Relaxed structures from a DFT study of the aqueous cleavage of the Si-O bond of Si(OH)F2-OSiH3 (a cluster model of SiO2) by HF with H3PO4; 3 further explicit waters, its parts already together

They can include metastable forms and fragments. Learned potentials proposed many of the starting structures.

An intermediate (3 F, 14 H, 9 O, 1 P and 2 Si atoms, singlet), relaxed in B3LYP-D4 in a continuum of water:
29
pbc="F F F"
O -1.232 1.231 -1.538
Si 0.152 1.77 -2.213
F -0.545 3.103 -2.905
F 1.178 2.672 -1.34
O 1.125 0.274 -1.492
Si 1.396 -1.248 -2.198
F 0.648 1.192 -3.649
O -2.951 -1.446 1.665
P -1.462 -1.156 1.204
O -1.435 -1.099 -0.279
O -0.983 0.176 1.895
O -0.619 -2.282 1.868
O -1.967 2.318 0.898
O 1.689 0.498 0.992
O 1.928 -2.113 1.834
H 0.411 -2.213 1.851
H 1.686 -2.167 -1.082
H 0.178 -1.636 -2.933
H 2.552 -1.145 -3.112
H 1.372 0.379 -0.499
H -3.085 -1.524 2.626
H -1.254 0.34 -1.09
H -1.416 1.039 1.533
H -1.857 2.106 -0.057
H -2.922 2.417 1.035
H 2.232 1.267 1.225
H 0.83 0.608 1.452
H 2.064 -1.173 1.574
H 2.29 -2.188 2.731

An intermediate (3 F, 14 H, 9 O, 1 P and 2 Si atoms, singlet), relaxed in B3LYP-D4 in a continuum of water:
29
pbc="F F F"
O -0.427 -0.831 -1.425
Si 1.265 -1.345 -0.973
F 1.798 -0.933 -2.499
F 2.771 -1.871 -0.436
O 1.564 0.261 -0.329
Si 3.031 0.873 0.144
F 0.858 -2.905 -1.434
O -2.572 0.869 1.13
P -1.124 1.192 1.644
O -0.292 1.811 0.475
O -1.326 2.443 2.581
O -0.448 0.021 2.27
O 0.513 -1.822 0.712
O -1.098 1.533 -2.243
O -2.637 -1.479 -0.086
H -1.222 -1.153 -0.919
H 2.805 2.318 0.394
H 4.056 0.719 -0.914
H 3.51 0.247 1.4
H 0.447 1.186 0.117
H -2.663 -0.028 0.684
H -0.497 1.949 -2.881
H -1.935 2.321 3.33
H 0.2 -1.106 1.355
H 0.996 -2.498 1.212
H -0.625 0.098 -1.779
H -0.963 2.02 -1.408
H -2.575 -2.231 0.526
H -3.409 -1.658 -0.647

An intermediate (3 F, 14 H, 9 O, 1 P and 2 Si atoms, singlet), relaxed in B3LYP-D4 in a continuum of water:
29
pbc="F F F"
O -0.439 -0.87 -1.409
Si 1.218 -1.436 -0.919
F 1.748 -0.964 -2.435
F 2.784 -1.783 -0.416
O 1.589 0.38 -0.372
Si 3.124 0.98 0.029
F 0.901 -2.995 -1.424
O -2.658 0.885 1.103
P -1.195 1.19 1.585
O -0.337 1.821 0.533
O -1.376 2.222 2.762
O -0.587 -0.105 2.179
O 0.554 -1.72 0.678
O -1.021 1.531 -2.121
O -2.712 -1.444 -0.134
H -1.241 -1.153 -0.889
H 2.915 2.432 0.222
H 4.038 0.722 -1.098
H 3.609 0.365 1.28
H 0.81 0.95 -0.042
H -2.762 0.005 0.626
H -0.384 1.976 -2.701
H -1.976 1.951 3.48
H -0.09 -0.785 1.523
H 1.108 -2.296 1.224
H -0.616 0.062 -1.781
H -0.855 1.89 -1.221
H -2.706 -2.192 0.488
H -3.442 -1.619 -0.75
